Calculated properties

Crystal, Space group, Functional, Formation enthalpy [eV/atom]
orthorhombic Cu2MnTiS4, "Fmm2, no. 42", DFT-r2SCAN, -0.97